Calculated properties

formula, space group, functional, result
Nb7SrO9, #123, DFT (r2SCAN), ⟨V_Bader⟩(Sr) 17.2 Å^3; ⟨V_Bader⟩(Nb) 12.9 Å^3; ⟨V_Bader⟩(O) 12.1 Å^3
RuBaGe2, #11, DFT (r2SCAN), ⟨V_Bader⟩(Ba) 25.2 Å^3; ⟨V_Bader⟩(Ru) 20.8 Å^3; ⟨V_Bader⟩(Ge) 22.1 Å^3
SrNaAs, #62, r²SCAN+rVV10, ⟨V_Bader⟩(Na) 9.9 Å^3; ⟨V_Bader⟩(Sr) 21.9 Å^3; ⟨V_Bader⟩(As) 48.5 Å^3
Ag8Mg3, #12, DFT (r2SCAN), ⟨V_Bader⟩(Mg) 6.2 Å^3; ⟨V_Bader⟩(Ag) 21.7 Å^3
CoSn2Br6, C2/c, r²SCAN+U+rVV10, ⟨V_Bader⟩(Co) 14.4 Å^3; ⟨V_Bader⟩(Sn) 24.8 Å^3; ⟨V_Bader⟩(Br) 38.3 Å^3
Pt9SrBa2, #166, DFT (r2SCAN), ⟨V_Bader⟩(Ba) 21.6 Å^3; ⟨V_Bader⟩(Sr) 17.3 Å^3; ⟨V_Bader⟩(Pt) 20.0 Å^3
SrRbCl3, #221, r²SCAN+rVV10, ⟨V_Bader⟩(Rb) 35.0 Å^3; ⟨V_Bader⟩(Sr) 17.6 Å^3; ⟨V_Bader⟩(Cl) 39.9 Å^3
Ga3Pt2Y, #12, DFT (r2SCAN), ⟨V_Bader⟩(Y) 15.7 Å^3; ⟨V_Bader⟩(Pt) 24.4 Å^3; ⟨V_Bader⟩(Ga) 14.3 Å^3
silver antimony diselenide, #141, DFT (r2SCAN), ⟨V_Bader⟩(Ag) 20.0 Å^3; ⟨V_Bader⟩(Sb) 22.2 Å^3; ⟨V_Bader⟩(Se) 26.4 Å^3
Ca7Bi3O2, Cmmm, r²SCAN+rVV10, ⟨V_Bader⟩(Ca) 14.9 Å^3; ⟨V_Bader⟩(Bi) 52.3 Å^3; ⟨V_Bader⟩(O) 16.5 Å^3
NiFeO5P, #62, r²SCAN+U, ⟨V_Bader⟩(Ni) 9.2 Å^3; ⟨V_Bader⟩(Fe) 7.9 Å^3; ⟨V_Bader⟩(P) 2.7 Å^3; ⟨V_Bader⟩(O) 13.4 Å^3
Mn2Rb3Cl2F5, #139, r²SCAN+U, ⟨V_Bader⟩(Rb) 23.9 Å^3; ⟨V_Bader⟩(Mn) 10.4 Å^3; ⟨V_Bader⟩(Cl) 32.3 Å^3; ⟨V_Bader⟩(F) 14.9 Å^3
double perovskite TaScSr2O6, #14, DFT (r2SCAN), ⟨V_Bader⟩(Sr) 16.1 Å^3; ⟨V_Bader⟩(Sc) 8.1 Å^3; ⟨V_Bader⟩(Ta) 8.8 Å^3; ⟨V_Bader⟩(O) 13.6 Å^3
CdC6O4Cl2·3H2O, #15, r²SCAN+rVV10, ⟨V_Bader⟩(Cd) 15.1 Å^3; ⟨V_Bader⟩(H) 1.9 Å^3; ⟨V_Bader⟩(C) 7.7 Å^3; ⟨V_Bader⟩(O) 16.3 Å^3; ⟨V_Bader⟩(Cl) 26.6 Å^3
CsRbHfTe3, C2/c, r²SCAN+rVV10, ⟨V_Bader⟩(Cs) 43.1 Å^3; ⟨V_Bader⟩(Rb) 30.5 Å^3; ⟨V_Bader⟩(Hf) 16.8 Å^3; ⟨V_Bader⟩(Te) 53.5 Å^3
Ca5Sn2N6, C2/m, DFT (r2SCAN), ⟨V_Bader⟩(Ca) 13.1 Å^3; ⟨V_Bader⟩(Sn) 15.7 Å^3; ⟨V_Bader⟩(N) 19.7 Å^3